First-principles data

crystal	space group	theory	result
GeSi13	R3m	r2SCAN+rVV10	mean atomic volume 20.2 Å³/atom
CuCdOS	P4/nmm	DFT (LDA)	near-Fermi-level density of states (DOS, window half-width ≈ 0.2 eV) 0.286 states/eV per atom